Simulation summary

orthorhombic ZrPtGe(100) on an orthorhombic ScGe₂(010) substrate | r2SCAN+rVV10 | separation work 4.20 J/m2 | shortest nearest-neighbor distance across the interface 2.48 Å | contact potential difference -1.51 eV